compound & case & functional & remark & gallium-71 quadrupolar coupling C_Q [MHz] \\
\hline
non-crystalline InGaZnO4 & Ga atom (bonded to 4 O; to 5 O without the defect; 2.26 Å from the defect) at an O vacancy (charge +2; the missing O was bonded to 2 Ga and 1 Zn; nearest metals Zn at 1.6 Å, Ga at 2.3 Å, Ga at 2.3 Å, Ga at 2.6 Å and Ga at 3.2 Å) & LAK on r2SCAN geometries & such values missed their lab check; a learned potential made the glass & 24.4 \\